Simulation summary

ordered Hf<sub>0.5</sub>Ti<sub>0.5</sub>SSe (space group P3m1, No. 156) by rVV10 => formation energy -1.35 eV/atom